Calculated properties

crystal  symmetry  functional  result
Cd2MgSe3  Imm2  LDA  atomic volume 26.5 A^3/atom
RbKSe5  Cm  r2SCAN  harmonic average of the effective mass of holes over crystal directions 0.504 mₑ; shear modulus (VRH average) 10.10 GPa; polycrystalline Young's modulus (Hill) 25.66 GPa; Voigt-Reuss-Hill Poisson ratio ν_VRH 0.270; longitudinal wave speed c_L in a polycrystal 2.816 km s⁻¹